intermetallic Y2CoAgBi2 (R3m) | DFT-PBEsol (remark: doubtful: the gap is so narrow that the bands may be crossed or inverted) | theoretical energy band gap 0.08 eV
ordered Mg0.2Zn0.8O (I-4), +1% (001) biaxial strain | DFT-PBEsol | cell parameter a 7.280 Å | unit-cell edge length c 4.488 Å | calculated density 5.108 g/cm³ | ⟨d_NN⟩ 1.973 Å | shortest Zn nearest-neighbour distance 1.976 Å | maximum first-shell bond length around zinc 1.982 Å